DFT results

compound & symmetry & case & method & result \\
\hline
2H-MoSe2 & P63/mmc & - & DFT (r2SCAN) & rms displacement along one axis (Se, 0 K) 3.7 pm; rms displacement along one axis (Se, 300 K) 7.9 pm; rms displacement along one axis (Mo, 0 K) 3.2 pm; rms displacement along one axis (Mo, 300 K) 7.1 pm \\
orthorhombic TiRuSi & Pnma, No. 62 & - & DFT (r2SCAN) & rms displacement at 298 K (Si, a) 0.072 Å; rms displacement at 298 K (Si, b) 0.063 Å; rms displacement at 298 K (Si, c) 0.076 Å \\
hexagonal Sm3FeAlS7 & P63, No. 173 & - & DFT (r2SCAN) & rms displacement at 298 K (S, c) 0.092 Å; rms displacement at 298 K (S, perpendicular to c) 0.092 Å \\
orthorhombic Ba2GeO4 & Pnma, No. 62 & temp. 600 K & DFT (r2SCAN) & lattice thermal conductivity within one 100 nm grain (a) 0.77 W/(m K); lattice thermal conductivity within one 100 nm grain (b) 0.95 W/(m K); lattice thermal conductivity within one 100 nm grain (c) 1.1 W/(m K) \\